Crystal, Space group, Theory, V/N [Å³/atom]
tetragonal AgBiOSe, P4/nmm, r²SCAN+D3(BJ), 18.7
cubic MgLuCu2, Fm-3m, r²SCAN, 17.2